DFT results

Crystal & Symmetry & Method & Result \\
\hline
Bi$_3$Sr$_5$N & I4/mcm & r2SCAN+rVV10 & electrons per atom (filled shells, Bi 6s) 1.8; band centre from the valence band top (filled shells, Bi 6s) -9.83 eV; electrons per atom (filled shells, Bi 6p) 4.5; band centre from the valence band top (filled shells, Bi 6p) -1.24 eV; electrons per atom (filled shells, N 2p) 4.8; band centre from the valence band top (filled shells, N 2p) -0.49 eV \\
Y2MgBi & P4/mmm & r2SCAN+rVV10 & electrons per atom (filled shells, Y 4d) 2.3; band centre from the Fermi level (filled shells, Y 4d) -1.68 eV; electrons per atom (filled shells, Bi 6s) 1.6; band centre from the Fermi level (filled shells, Bi 6s) -11.28 eV; electrons per atom (filled shells, Bi 6p) 3.9; band centre from the Fermi level (filled shells, Bi 6p) -2.88 eV \\
Ni$_2$Mg$_3$Y$_4$ & P2/m & r2SCAN & electrons per atom (filled shells, Y 4d) 2.4; band centre from the Fermi level (filled shells, Y 4d) -1.57 eV; electrons per atom (filled shells, Ni 3d) 8.9; band centre from the Fermi level (filled shells, Ni 3d) -1.99 eV \\
Cm(H2PO2)3·H2O & P-1 & r2SCAN+rVV10 & electrons per atom (filled shells, P 3p) 1.9; band centre from the valence band top (filled shells, P 3p) -5.56 eV; electrons per atom (filled shells, O 2p) 5.0; band centre from the valence band top (filled shells, O 2p) -3.09 eV \\
Ca4Ag3Au & P4/mmm & r2SCAN & electrons per atom (filled shells, Ag 4d) 9.9; band centre from the Fermi level (filled shells, Ag 4d) -5.06 eV; electrons per atom (filled shells, Au 5d) 9.9; band centre from the Fermi level (filled shells, Au 5d) -4.76 eV \\
Ir$_3$TiY$_2$Si$_4$ & P$\bar{4}$m2 & r2SCAN & electrons per atom (filled shells, Y 4d) 2.1; band centre from the Fermi level (filled shells, Y 4d) -2.83 eV; electrons per atom (filled shells, Ti 3d) 2.9; band centre from the Fermi level (filled shells, Ti 3d) -1.91 eV; electrons per atom (filled shells, Ir 5d) 8.1; band centre from the Fermi level (filled shells, Ir 5d) -3.40 eV \\
La3Fe7B2 & R-3m & r2SCAN & electrons per atom (filled shells, B 2p) 2.8; band centre from the Fermi level (filled shells, B 2p) -3.33 eV \\
Ga$_8$Cu$_3$Ba$_3$ & Immm & r2SCAN & electrons per atom (filled shells, Ba 5p) 5.9; band centre from the Fermi level (filled shells, Ba 5p) -13.90 eV; electrons per atom (filled shells, Cu 3d) 9.7; band centre from the Fermi level (filled shells, Cu 3d) -3.42 eV; electrons per atom (filled shells, Ga 4s) 1.2; band centre from the Fermi level (filled shells, Ga 4s) -6.33 eV \\
ZrCoAl & Pnma & r2SCAN & electrons per atom (filled shells, Zr 4d) 3.1; band centre from the Fermi level (filled shells, Zr 4d) -2.36 eV; electrons per atom (filled shells, Co 3d) 8.0; band centre from the Fermi level (filled shells, Co 3d) -1.82 eV; electrons per atom (filled shells, Al 3p) 2.4; band centre from the Fermi level (filled shells, Al 3p) -3.11 eV \\
In$_4$CdMgSe$_8$ & R3m & r2SCAN+rVV10 & electrons per atom (filled shells, Cd 4d) 10; band centre from the valence band top (filled shells, Cd 4d) -7.83 eV; electrons per atom (filled shells, In 5s) 1.0; band centre from the valence band top (filled shells, In 5s) -5.68 eV; electrons per atom (filled shells, In 5p) 1.6; electrons per atom (filled shells, Se 4p) 4.7 \\
SnBaS$_2$ & Pmc2$_1$ & r2SCAN+rVV10 & electrons per atom (filled shells, Ba 5p) 6.0; band centre from the valence band top (filled shells, Ba 5p) -12.60 eV; electrons per atom (filled shells, Sn 5s) 1.7; band centre from the valence band top (filled shells, Sn 5s) -5.85 eV; electrons per atom (filled shells, Sn 5p) 2.0; electrons per atom (filled shells, S 3p) 5.0 \\
Zn$_4$AgNi & C2/m & r2SCAN & electrons per atom (filled shells, Ni 3d) 9.1; band centre from the Fermi level (filled shells, Ni 3d) -1.71 eV; electrons per atom (filled shells, Ag 4d) 9.9; band centre from the Fermi level (filled shells, Ag 4d) -5.58 eV; electrons per atom (filled shells, Zn 3d) 10; band centre from the Fermi level (filled shells, Zn 3d) -7.78 eV \\